First-principles data

* gas-phase reaction WOF4(AsH3) → WOF4 + AsH3: ωB97M-V//PBE0-D3(BJ) (remark: this method missed its lab check) ΔG<sub>r</sub> at 298 K and 1 bar -7 kJ/mol, ΔG<sub>r</sub> at 500 K and 1 bar -36 kJ/mol, ΔG<sub>r</sub> at 700 K and 1 bar -64 kJ/mol
* gaseous InCl(NEtMe), name: chloro(ethylmethylamido)indium: binary-encounter-Bethe (BEB) theory on Hartree-Fock orbitals with an ωB97M-V threshold (remark: this method missed its lab check) maximum total EI cross section 17.4 Å²
* H_i in a-Sn-Zn-O (Sn:Zn = 1:2), averaged over sites: HISS (remark: a learned potential made the glass; leaves out levels buried in the valence band, so may be too shallow; some of its traps are shallow in r2SCAN, and may ionise in a larger cell) occupied KS level of H measured from the conduction-band minimum, q = -1 -2.80 eV
* gas-phase ligand exchange Ni(dmap)2 + SiH(CH3)3 → NiH(dmap) + Si(CH3)3(OCH(CH2N(CH3)2)(CH3)), dmap: 1-dimethylamino-2-propoxide: ωB97M-V//ωB97X-D3(BJ) (remark: not checked against measurements) enthalpy barrier at 298 K with respect to the free reactants on the singlet potential energy surface 71.2 kJ/mol
* elementary step HCl* → Cl* + H* on the Si-terminated PtSi(011) surface in the b < a < c axis setting, bearing 7.6 pre-adsorbed Pt per nm², in-plane cell area 1.58 nm²: harmonic transition-state theory on optB88-vdW//rev-vdW-DF2 (remark: the same calculation in rev-vdW-DF2 missed its lab check on clean surfaces' barriers; an adsorbed state may be short-lived; the layer has a lower arrangement that the search missed; the saddle has no imaginary mode on a rigid slab) decadic logarithm of the forward rate coefficient in s⁻¹ at 200 °C 12.4, decadic logarithm of the forward rate coefficient in s⁻¹ at 300 °C 12.3, decadic logarithm of the forward rate coefficient in s⁻¹ at 400 °C 12.3
* amorphous In-Ga-Zn-O (In:Ga:Zn = 5:1:3), 24 Zn atoms, melt-quench model no. 5, without defects: r2SCAN (remark: not checked against measurements; a learned potential made the glass) mean initial-state Zn 1s BE shift of the 17 atoms with 4 O nearest neighbors (vs. the overall Zn mean) 0.08 eV, mean initial-state Zn 1s BE shift of the 7 atoms with 5 O nearest neighbors (vs. the overall Zn mean) -0.18 eV
* the reaction CH3CHCH2* → CH3CHCH* + H* on Al/Ru-terminated RuAl(110): harmonic transition-state theory on rev-vdW-DF2 (remark: this method missed its lab check on barriers) decadic logarithm of the forward rate coefficient in s⁻¹ at 200 °C 11.6, decadic logarithm of the forward rate coefficient in s⁻¹ at 300 °C 11.9, decadic logarithm of the forward rate coefficient in s⁻¹ at 400 °C 12.1, log10 of the backward rate constant in site⁻¹ s⁻¹ at 300 °C and unit coverages 9.0, log10 of the reaction probability per incident gas molecule at 300 °C 0.0
* hydroxylated cubic bixbyite Y<sub>2</sub>O<sub>3</sub>(111) (3.1 bridging OH/nm²), surface O atom (bonded to 3 Y, and to Zn of the adsorbate; 0.4 Å below the adsorbate-free surface's top heavy atom) beside the adsorbed product of the step O-H* + ZnEt2 → O-ZnEt* + C2H6, θ = 0.52 nm⁻²: r2SCAN+rVV10 (remark: the product may have lower forms) minimum bond distance r<sub>min</sub>(O–Y) 2.29 Å, length of the longest oxygen–yttrium bond 2.39 Å, substrate–adsorbate bond distance d(O–Zn) 2.18 Å
* gas-phase oxidative addition of H₂S to RhCl(PF₃) to form RhH(SH)Cl(PF₃): CCSD(T)//ωB97X-D3(BJ) (remark: the same calculation in ωB97M-V missed its lab check on transition metals' reaction enthalpies) H(products) − H(reactants) at 298 K -130.6 kJ/mol
* Cu (Fm-3m), ordered alloy with Te on 1 of 16 Cu sites, neutral Cu15Te cell of symmetry Im-3m, in tension along [110], other stresses relaxed: RPBE (remark: not checked against measurements; earlier instabilities weren't tested) theoretical tensile strength, taken at the first true-stress peak 3.14 GPa, nominal tensile strain at the stress maximum 7.5 %, solute-induced relative change in the host's ideal strength in tension -29.1 %
* H_i close to the Si(001)–HfO<sub>2</sub> boundary, 0.7 Å into the amorphous HfO2 from interface 1, the upper (001) face of Si against HfO2, bonded to 1 O at charge +1, bonded to 1 Hf + 1 Si at charge -1: HSE06 (remark: one site in one model; its rebonding leaves an atom further out short of a bond) total spin magnetic moment (q = 0) 1 μB, distance from the H atom to its nearest bonded neighbor, Si, in the 0 charge state 1.506 Å, IAO partial charge on H (charge state 0) -0.15 e, maximum on-site spin moment from Hirshfeld partitioning, on Si, charge state 0 0.44 μB
* aqueous Ti–N bond cleavage by H<sub>2</sub>O<sub>2</sub> (O–O bond intact) in the TiF<sub>3</sub>-NH<sub>2</sub> cluster model of an oxidized titanium nitride surface, extra explicit waters: 3, etchant: 1 M, path: new group binds to the metal first: ωB97M-V/SMD//B3LYP-D4 (remark: this method missed its lab check; includes the metal's uptake of water; the metal may hold too few waters) ΔE<sub>el</sub>(separated reactants → reactant complex) -171.0 kJ/mol, electronic energy of the first intermediate (bond intact, new non-water ligand on the metal) relative to the separated reactants -158.6 kJ/mol, relative electronic energy of TS2 (3 H transfers, separated reactants as zero) -130.6 kJ/mol, electronic energy of IM2 (uncleaved, with a new non-water group attached to the metal) relative to the sum of the isolated reactant energies -185.9 kJ/mol, electronic energy of the third transition state (Ti–N bond breaking with hydrogen transfer) with respect to the isolated reactants -138.2 kJ/mol, electronic energy of the post-reaction complex with respect to the separated reactants -212.7 kJ/mol